First-principles data

Task: estimate the r2SCAN result for an extra V atom in amorphous Mo2C (relaxed from the largest voids, mean over sites) (remark: a learned potential made the glass).
Answer: V Bader charge at the local minimum 0.96 e, atoms-in-molecules (AIM) volume of V at its stable site 9.3 Å^3, magnetic moment of V at rest (not at a saddle point) 0 μB and shortest interatomic distance from V after relaxation 2.02 Å

Q: What does HSE06 give for Sr on Hf's site next to a vacancy of O in HfZrO4 (space group Pc) (polar orthorhombic phase, Hf and Zr in alternate (001) planes, charge -1, spin 1/2, on the O site with 2 Hf and 1 Zr at a mean 2.11 Å, about C1 symmetry, nucleus: Sr with 7 O at 2.33 to 2.89 Å, part of the defect, 3.67 Å from the atom with the most spin)?
A: The Voronoi atomic spin population ρ is 0.157 electrons, the l = 0 projected spin population in the atom's PAW sphere is 0.031 electrons, the p-projected spin magnetization within the atom's PAW sphere is 0.011 electrons, the Nd↑ − Nd↓ in the atom's PAW sphere is 0.032 electrons and the f-orbital spin population in the atom's PAW sphere is 0.002 electrons.

Q: What does transition-state theory on rev-vdW-DF2//r²SCAN+rVV10 give for the etch step (*O)SiF3 + CF2(g) → SiF3-CF2-*O (CF2 inserting into the Si-O back bond; once the site has reacted with 2 HF) on amorphous SiO₂ slab carrying 4.1 F atoms per nm² of surface (at a site with one Si that starts bonded to F at 1.56, F at 1.57, F at 1.57 and O at 1.60 Å, whose 1.60 Å bond breaks, 1.45 nm² cell) (remark: r2SCAN+rVV10 missed its lab check on barriers; one patch of a glass that a learned potential made; one site of one small amorphous model; the surface is metastable, as it has a lower form)?
A: The log10 of the forward rate per vacant site (s⁻¹) from the gas at a reactant partial pressure of 1 Torr and 25 °C is -11.7, the log10 of the forward rate per vacant site (s⁻¹) from the gas at a reactant partial pressure of 1 Torr and 250 °C is -6.8, the log10 of the forward rate per vacant site (s⁻¹) from the gas at a reactant partial pressure of 1 Torr and 600 °C is -4.1, the log10 of the rate constant in s⁻¹ for reaction from the adsorbed state at 25 °C is -5.2 and the log10 of the rate constant in s⁻¹ for reaction from the adsorbed state at 250 °C is 0.9.

Task: estimate the r2SCAN result for Sn substituting for Al at the Σ3 (111)[1-10] symmetric tilt grain boundary in CsCl-type RuAl (1.62 solute atoms per nm²).
Answer: nearest-neighbour Sn–Ru spacing (minimum) 2.71 Å, nearest-neighbour Sn–Al spacing (minimum) 3.16 Å, QTAIM (Bader) atomic charge of the Sn solute 0.59 e and extra boundary-normal displacement of the grains compared with the clean boundary (positive = expansion) 0.07 Å

Task: estimate the HISS result for a Si dangling bond with three N back-bonds where As replaces the Si, near the Si₃N₄/Al₀.₂₅Ga₀.₇₅N interface on the polar faces (1.0 Å into the amorphous Si3N4 from interface 2, the N face, (000-1), of Al0.25Ga0.75N against Si3N4) (remark: one site in one model; shallow levels aren't counted; includes a wider rearrangement of the stack).
Answer: most stable defect charge state with the Fermi energy at the valence-band maximum of Al₀.₂₅Ga₀.₇₅N 1 e and stable charge state at the CBM of Al₀.₂₅Ga₀.₇₅N -2 e

Q: What does r²SCAN+rVV10 give for HBr-covered rutile GeO₂(110) (0.9 HBr/nm², initially bare) (1.07 nm² cell) (remark: sensitive to the slab's thickness)?
A: The pre-modification mean Bader charge of surface O that becomes bonded to 1 added H is -1.23 e, the ⟨q_Bader⟩ after modification, surface O coordinated by 1 added H is -1.25 e, the initial mean bond distance to back-bonded Ge neighbors, intact bonds, for surface O that takes up 1 added H is 1.787 Å and the dbb(O–Ge), mean over intact back bonds, after modification, surface O bonded to 1 added H is 1.925 Å.

Q: What does r2SCAN give for an O atom (bonded to 2 In and 1 Zn; 3.90 Å from the defect) at an O vacancy with one H 2.6 Å away (charge -1; as H on metal; the missing O was bonded to 2 In and 1 Zn; the metals nearest to the vacant site are Zn at 1.7 Å, In at 1.7 Å, In at 1.9 Å, In at 3.2 Å and Zn at 3.7 Å) in non-crystalline In-Zn oxide of metal composition In:Zn = 1:2 (remark: such values missed their lab check; a learned potential made the glass; metals trap two of the electrons, and in HSE06 such forms are almost never as stable as charge +1)?
A: The ¹⁷O NMR quadrupolar coupling parameter C_Q is 3.02 MHz and the electric-field-gradient (EFG) asymmetry η is 0.79.

Q: What does ωB97M-V//ωB97X-D3(BJ) give for the gas-phase dissociative ionization e⁻ + Mg(NH2)(NHtBu) → Mg(NH2)⁺ + NHtBu + 2 e⁻ (remark: not checked against measurements)?
A: The thermodynamic threshold energy at 0 K is 10.39 eV.

Q: What does HSE06 on r²SCAN geometries give for a Ga atom (bonded to 4 O; 3.52 Å from the defect) at interstitial H (charge -1; as a hydroxyl; nearest metals Ga at 2.3 Å, Zn at 2.4 Å, Ga at 2.5 Å, Ga at 2.5 Å and Zn at 2.7 Å) in amorphous Ga-Zn oxide (Ga:Zn = 2:1) (remark: such values missed their lab check; a learned potential made the glass; metals trap two of the electrons; includes a lasting rearrangement of the glass)?
A: The ⁷¹Ga QCC (C_Q) is 13.3 MHz.

Q: What does HSE06 give for a Ti–H defect pair (Ti_Al–Hᵢ) in 2H-AlN (charge +1, spin 1/2, about Cs symmetry, nucleus: N with 1 H at 1.03 Å, 3 Al at 1.96 to 1.98 Å and 1 Ti at 2.14 Å, 2.14 Å from the atom with the most spin) (remark: this charge is never the stable one)?
A: The p-projected spin magnetization within the atom's PAW sphere is 0.008 electrons.

Q: What does r2SCAN give for P on Se's site next to a vacancy of W in 2H-WSe2 (space group P63/mmc) (2H polytype, at the measured lattice, charge -1, Cs symmetry, local vibrational mode: the 2nd highest of 2) (remark: the ground state's spin is unsure)?
A: The vibrational frequency in the harmonic approximation is 334 cm⁻¹.

Q: What does PBEsol on HSE06 geometries give for an O vacancy (charge 0; 1.0 Å into the amorphous HfO2 from the interface; nearest its centre are Si at 1.3 Å, Hf at 1.9 Å and O at 2.3 Å) in a stack of HfO₂ film on the Si(001) substrate (remark: atoms' shifts narrowly missed their lab check; one small model of the interface)?
A: The initial-state contribution to the defect-induced O 1s binding-energy shift of an atom 3.9 Å from the defect's center is -0.06 eV, the initial-state contribution to the defect-induced Si 2p binding-energy shift of an atom 4.0 Å from the defect's center is 0.08 eV, the initial-state contribution to the defect-induced O 1s binding-energy shift of an atom 4.1 Å from the defect's center is 0.15 eV and the initial-state contribution to the defect-induced O 1s binding-energy shift of an atom 4.2 Å from the defect's center is 0.04 eV.